Calculated properties

## TaNbMoRh (F$\bar{4}$3m, no. 216), Au$_{\mathrm{Rh}}$ center, 1 of 8 replaced
HSE06 results
remark: doubtful: it includes the strain energy of another functional's geometry
substitution energy E$_{sub}$: 1.60 eV

## AsP$_{3}$ (Cm, no. 8), Sn$_{\mathrm{As}}$ center, 1 of 12 replaced
optB88-vdW results
remark: doubtful: it includes the strain energy of another functional's geometry
substitution energy E$_{sub}$: 0.23 eV

## Sc$_{5}$Si$_{2}$Sb (Fmmm, no. 69), Zr$_{\mathrm{Sc}}$ center (4-fold site), 1 of 20 replaced
r²SCAN results
substitution energy E$_{sub}$: 0.00 eV

## RuAl$_{6}$ (Cmcm, no. 63), Sb$_{\mathrm{Al}}$ center (site 3 of 3), 1 of 24 replaced
PBEsol results
substitution energy E$_{sub}$: 1.40 eV

## famatinite (Cu$_{3}$SbS$_{4}$), Na$_{\mathrm{Cu}}$ center (site 1 of 2), 1 of 12 replaced
r²SCAN results
substitution energy E$_{sub}$: -1.09 eV

## In2GaP2Sb (I-4m2), Zn substituting for In, 1 in 10
PBEsol results
substitution energy E$_{sub}$: -0.02 eV

## ordered In$_{0.25}$Ga$_{0.75}$Te (P6$_{3}$mc, no. 186), Zn$_{\mathrm{Ga}}$ center (site 1 of 3), 1 of 18 replaced
LDA results
remark: doubtful: it includes the strain energy of another functional's geometry
substitution energy E$_{sub}$: 0.29 eV

## akimotoite (MgSiO$_{3}$) (R$\bar{3}$, no. 148), Pt$_{\mathrm{Mg}}$ center, 1 of 8 replaced
r²SCAN results
substitution energy E$_{sub}$: 8.22 eV